Formula, System, Functional, Largest atomic spin magnetic moment [μ_B]
VTeSe, "sheet, two layers, parallel, Se over a hollow", vdW-DF, 0.991